crystal & system & functional & remark & result \\
\hline
HCl-treated amorphous HfO$_2$ (bare before treatment, 5.0 HCl/nm² adsorbed) & removal of one surface atom as H2O(g), 1.20 nm² surface cell & r2SCAN+rVV10 & not checked against measurements; a rebuilt layer, which a real surface needn't reach; an upper bound; one patch of a glass that a learned potential made & removal energy at the easiest site found, with any ligands taken from the surface 1.70 eV \\
ligand substitution in aqueous medium ([TaO(OH)$_3$(H$_2$O)$_2$] + C$_6$H$_5$NO$_2$ ⇄ [TaO(C$_6$H$_4$NO$_2$)(OH)$_2$(H$_2$O)] + 2 H$_2$O) & ligand, in any protonation state: picolinate & DLPNO-CCSD(T)/CBS//B3LYP-D4 plus ωB97M-V/SMD solvation with no outer waters & not checked against measurements, and ωB97M-V/SMD's mean absolute error on binding constants is 8.1 log units & log K at 25 °C 9.4 \\
non-crystalline In–Ga–Zn oxide with [In]:[Ga]:[Zn] = 1:3:6 & O atom (bonded to 1 Ga and 3 Zn; 2.99 Å from the defect) at an O vacancy holding one H (charge +1; as H on metal; the missing O was bonded to 2 Ga and 2 Zn; nearest metals Ga at 1.8 Å, Ga at 2.3 Å, Zn at 2.3 Å, Zn at 2.5 Å and Zn at 3.2 Å) & r2SCAN & not checked against measurements; a learned potential made the glass; without the cell's charged background, about 0.2 eV higher per unit of positive charge; with the core hole its sign may differ & initial-state ΔBE(O 1s) vs. the O mean in the defect-free film 0.29 eV; ΔE$_B$(O 1s, initial state) with respect to the same site in the defect-free cell 0.08 eV \\
rocksalt-structured MgO/BeO superlattice with (111) interfaces & period of 5 + 1 cation planes, relaxed to zero stress, C2/m, pseudocubic frame with a ≤ b ≤ c & r2SCAN+rVV10 & not checked against measurements & unit cell parameter a 3.912 Å; unit-cell dimension b 4.256 Å; lattice constant c 4.294 Å; cell volume per formula unit 17.84 Å3; largest absolute difference between a cell angle and 90° 2.3 deg \\